The reaction C3H7Si* → C3H7* + Si* at a full inhibitor layer of trichloro(propyl)silane (bound by Si(nPr)Cl3 → SiC3H7* + 3 Cl*; 2.0 per nm²) on bare (110) face of molybdenum (supercell area of 1.54 nm²) was studied in r2SCAN+rVV10 (remark: other bonds change too), where its d_TS(Si–C) of the bond cleaved in the reaction equals 2.34 Å, its lower bound on the saddle-point imaginary frequency equals 313 1/cm and its ZPVE contribution to the activation energy equals -0.10 eV. Within r2SCAN+rVV10, the reaction SiCl2(g) + H* → SiHCl2* (insertion in a surface bond) at a surface C atom on 4H-polytype SiC(000-1) covered by H (surface supercell of 0.98 nm²) is found to have a transition-state interatomic distance of the Si–C bond made in the reaction of 2.25 Å, a transition-state interatomic distance of the Si–H bond made in the reaction of 1.52 Å, a TS bond length of the C–H bond that is cleaved of 1.49 Å and a lower bound on the imaginary mode frequency at the first-order saddle point of 1313 1/cm. The etch step (*O)SiF3 + CF2(g) → SiF3-CF2-*O (CF2 inserting into the Si-O back bond; once the site has reacted with 1 HF) on non-crystalline SiO2 bearing 4.1 fluorine atoms per nm² (at a site with one Si that starts bonded to F at 1.56, F at 1.57, F at 1.57 and O at 1.61 Å, whose 1.61 Å bond breaks, 1.45 nm² cell) was studied in r2SCAN+rVV10 (remark: one patch of a glass that a learned potential made; one site of one small amorphous model; the surface is metastable, as it has a lower form), where its Si-C distance at the transition state (a bond that the reaction forms) equals 1.99 Å, its O-C distance at the transition state (a bond that the reaction forms) equals 1.98 Å and its scissile Si–O bond length in the transition structure equals 1.74 Å. The reaction C3H7Cl2Si* → C3H7* + Cl2Si* at a full inhibitor layer of trichloro(propyl)silane (bound by Si(nPr)Cl3 → SiC3H7Cl2* + Cl*; 2.0 per nm²) on bare Cu(111) (1.48 nm² cell) was studied in r2SCAN+rVV10 (remark: an unconfirmed saddle), where its d_TS(Si–C) of the bond cleaved in the reaction equals 2.85 Å and its lower bound on the saddle-point imaginary frequency equals 115 1/cm.